Calculated properties

According to r2SCAN+U, Li4CoCr3O8 [P2/m] has a main component Vzz of the EFG tensor at Co of -0.28 ×10²¹ V/m², an EFG asymmetry (Co) of 0.13, a size of the Co NMR quadrupolar coupling CQ of 2.89 MHz and a highest Co NQR frequency of 0.618 MHz.

At the r²SCAN level, orthorhombic Ni3RuSi2 [Pmc2_1, No. 26] shows a L* value of 76, a redness (a*) of 0.00, a colour coordinate b* of 3 and a metric chroma C*ab of 3.

According to r²SCAN, rhombohedral SrMg2Au2Ga2 [R-3m, No. 166] has a ρλ product along the least favorable axis of 19.8 ×10⁻¹⁶ Ω m².

At the r2SCAN shifted to the HSE06 gap level, tetragonal BiAlRuO6 [P4_2nm, No. 102] shows an ordinary refractive index at 589 nm of 2.94 and a real part of the refractive index for E ∥ c at 589 nm of 1.96.

According to r2SCAN with spin–orbit coupling, orthorhombic Sr2VO4Cl [Pbcm, No. 57] has a VB spin splitting of 0.00 meV, a spin-splitting parameter α of the valence band of 0.00 eV Å, a magnitude of the conduction-band spin splitting of 0.00 meV and a conduction-band spin-splitting constant α of 0.00 eV Å.

At the r²SCAN level, orthorhombic Cr2MnZnN [Amm2, No. 38] shows an avg. Bader charge (Cr) of 0.80 e, an avg. Bader charge (Mn) of 0.72 e, an avg. Bader charge (Zn) of -0.60 e and an avg. Bader charge (N) of -1.72 e.

According to r²SCAN, cubic PdAg3 [Pm-3m, No. 221] has an ε2^inter(0.5 eV) of 1.3, an ε2^inter(0.75 eV) of 2.3, an ε2^inter(1 eV) of 13, an ε2^inter(1.25 eV) of 10, an ε2^inter(1.5 eV) of 12 and an ε2^inter(2 eV) of 10.

According to r²SCAN, TaFeRuIr [Pmmm] has a max. atomic-sphere spin moment ms of 2.97 Bohr magnetons.

At the r²SCAN level, monoclinic Sc2Fe2In [C2/m, No. 12] shows a Sc 3d PDOS per atom integrated over occupied states of 2.0, a Sc 3d-band center vs. EF (occupied states) of -1.66 eV, a Fe 3d PDOS per atom integrated over occupied states of 6.7, a Fe 3d-band center vs. EF (occupied states) of -2.36 eV, an In 5s PDOS per atom integrated over occupied states of 1.2 and an In 5s-band center vs. EF (occupied states) of -6.21 eV.

At the r2SCAN+U level, cubic EuPd3B [Pm-3m, No. 221] shows a site-averaged Eu spin moment (incl. induced contributions) of 7.2 Bohr magnetons.

According to HSE06, monoclinic Ru2SeS3 [P2_1, No. 4] has a calculated min. direct gap of 1.79 eV and a calculated fundamental gap including spin–orbit effects of 1.48 eV.

According to r2SCAN+rVV10 shifted to the HSE06 gap, orthorhombic Cs3AgO2 [Pnnm, No. 58] has an optical absorption edge at 1 μm⁻¹ (direct transitions only) of 3.04 eV, a calculated energy difference ΔE (absorption onset minus band gap) of 0.18 eV, an optical absorption edge at 10 μm⁻¹ (direct transitions only) of 4.14 eV, a 589 nm absorption coefficient due to k-conserving transitions of 0.00 per μm and an ideal solar conversion efficiency of a 0.5 micron thick PV cell without phonon-assisted absorption of 4.3 %.